Computed values

NH₄BAsO₄F (Cc, no. 9)
functional: r2SCAN+rVV10
highest phonon frequency: 3497 cm-1
mean phonon frequency: 938 cm-1
Debye temperature of the mean phonon frequency: 1799 K
widest phonon gap: 1424 cm-1
zero point energy: 174.4 meV/atom
isochoric specific heat at 298 K: 0.806 J/(g K)

In4AsP3 (P-43m)
functional: r2SCAN+rVV10
highest phonon frequency: 338 cm-1
highest longitudinal phonon frequency at gamma: 333 cm-1
mean phonon frequency: 192 cm-1
Debye temperature of the mean phonon frequency: 368 K
widest phonon gap: 67 cm-1
zero point energy: 35.6 meV/atom

RhSeF (C2/m, no. 12)
functional: r2SCAN+rVV10
highest phonon frequency: 407 cm-1
highest longitudinal phonon frequency at gamma: 407 cm-1
mean phonon frequency: 224 cm-1
Debye temperature of the mean phonon frequency: 430 K
widest phonon gap: 0 cm-1
zero point energy: 41.6 meV/atom

KLi₆BiO₆ (R3̄m, no. 166)
functional: r2SCAN
highest phonon frequency: 688 cm-1
highest longitudinal phonon frequency at gamma: 680 cm-1
mean phonon frequency: 384 cm-1
Debye temperature of the mean phonon frequency: 736 K
widest phonon gap: 20 cm-1
zero point energy: 71.3 meV/atom